{"compound": "spinel CdSc₂Se₄", "method": "DFT-HSE06", "calculated band gap [eV]": 1.35}
{"compound": "TmZnAlGe2", "space_group": "P3m1", "system": "(10-11) surface, slab: large", "method": "RPBE", "OH adsorption energy (RPBE) [eV]": -0.98}
{"compound": "Fe₅GeB₂", "space_group": "I4/mcm, tetragonal", "system": "native Fe interstitial (Feᵢ)", "method": "DFT-r2SCAN", "binding energy of a single interstitial Fe atom [eV]": -2.17, "volume occupied by a single inserted Fe atom [Å³]": 15.0, "change in total magnetization of the cell upon insertion of one Fe atom [μ_B]": 1.93}
{"compound": "nickel gallium boride (Ni₉GaB₈)", "space_group": "Cmcm, orthorhombic", "method": "DFT-r2SCAN", "compression modulus [GPa]": 251}